IrSi (Pnma), interstitial He, most stable site, He next to 4 Si and 5 Ir
functional: r2SCAN meta-GGA
He Bader charge: -0.14 e
Bader atomic volume of helium: 3.7 Å³

LaAlO3 in non-crystalline form, one He atom, at one cell's lowest site, centred 2.56 Å from the nearest atom of the undisturbed glass, closest contacts He to O 2.62 Å and He to O 2.63 Å, at rest
functional: r2SCAN+rVV10
remark: a learned potential made the glass
q_Bader(He): -0.03 e
maximum displacement magnitude among the glass matrix atoms: 0.09 Å
deformation energy of the glass: 0.01 eV

tetragonal IrO2 (P4_2/mnm, no. 136), helium at an interstitial site, lowest-energy site, He coordinated by 6 O and 2 Ir
functional: r2SCAN meta-GGA
He Bader charge: -0.04 e
Bader atomic volume of helium: 4.3 Å³

Sc2O3 in non-crystalline form, one He atom, static, min.-energy site, 1 cell, d(center–nearest atom) = 2.1 Å in pristine glass, min. contact d(He···Sc) = 2.14 Å
functional: r2SCAN+rVV10
remark: a learned potential made the glass
q_Bader(He): -0.04 e
maximum displacement magnitude among the glass matrix atoms: 0.06 Å
deformation energy of the glass: 0.03 eV